First-principles data

According to GGA-PBE, the (110) surface plane of PtF4 (space group Fdd2) (6.8 Å thin film) has an electron affinity of 8.2 eV. At the HSE06@PBE level, the (11-20) surface of SnSi3 (space group R3m) (6.1 Å film, hydrogen-capped) shows an electron affinity of 3.1 eV. At the vdW-DF-C09 level, the (100) surface plane of tetragonal HfSrO3 (8.6 Å thin film) shows an electron affinity of 2.1 eV. According to GGA-PBE, an isolated sheet of YOCl has an electron affinity of 2.3 eV.